triclinic C10H22Cl2CuN2O8S2 in P-1 was studied in HSE06 hybrid DFT, where its theoretical minimum direct band gap equals 3.81 eV.

monoclinic K3Sc2AlSe6 (potassium scandium aluminum selenide) in C2/m was studied in HSE06 hybrid DFT, where its theoretical minimum direct band gap equals 2.68 eV, its theoretical band gap including spin-orbit coupling equals 2.09 eV and its theoretical lowest direct energy gap with spin–orbit effects equals 2.54 eV.